{"compound": "gaseous Co(SiH3)(CO)3⁻", "system": "doublet, rearranged, anion of: tricarbonyl(silyl)cobalt", "method": "ωB97X-D3(BJ)", "Hirshfeld charge on the Co atom [e]": -0.17, "Hirshfeld spin population on the Co atom": 0.75}